Simulation summary

## near-interface Ge dangling bond backed by three Ge, Al$_{2}$O$_{3}$ on Ge(001), 0.7 Å into the Ge from interface 1, the upper (001) face of Ge against Al2O3, total charge 0, reaction: Ge-H + H2O → Ge-OH + H2
r2SCAN+rVV10 results
remark: one path at one site in one model; an end point may not be fully relaxed; the path dips below its start; not checked against measurements
reaction energy (final less initial state): 0.15 eV

## ordinary Si-O bond near the o-phase HfO$_{2}$(100)/a-SiO$_{2}$ interface, 0.6 Å into the amorphous SiO2 from interface 1, total charge 0, reaction: among the atoms of Si-O + H2O, a step that breaks Hf-O, Hf-O and O-H and forms Hf-O and O-H
HISS results
remark: one path at one site in one model; not checked against measurements
reaction energy (final less initial state): 1.57 eV